Calculated properties

Compound  Symmetry  System  Theory  Remark  Result
KHCO3  P2_1/c  mobile holes (h⁺)  r2SCAN with spin–orbit coupling  The holes are so heavy that they may hop rather than move in bands, which the calculation assumes  absolute Seebeck coefficient S(T = 300 K) at doping level N = 1e+18 cm⁻³ 714 μV K⁻¹; absolute Seebeck coefficient S(T = 300 K) at doping level N = 1e+19 cm⁻³ 515 μV K⁻¹; absolute Seebeck coefficient S(T = 300 K) at doping level N = 1e+20 cm⁻³ 318 μV K⁻¹; absolute Seebeck coefficient S(T = 300 K) at doping level N = 1e+21 cm⁻³ 129 μV K⁻¹
Pt1 Se4 Sn1  C2/m  mobile holes (h⁺)  r2SCAN with spin–orbit coupling  The undoped crystal's own electrons and holes change the coefficient by 10 μV/K or more up to 10¹⁹ per cm³ at 900 K, and the second set's often at heavier doping and lower temperature too. Those values hang on the gap, and on giving electrons and holes the same relaxation time. r2SCAN usually makes a gap too narrow. HSE06 gives these bands a gap of 0.99 eV  maximum power factor per unit relaxation time (PF/τ) at 300 K 3.7 ×10¹⁰ W/(m K² s); maximum power factor per unit relaxation time (PF/τ) at 600 K 11 ×10¹⁰ W/(m K² s); maximum power factor per unit relaxation time (PF/τ) at 900 K 21 ×10¹⁰ W/(m K² s)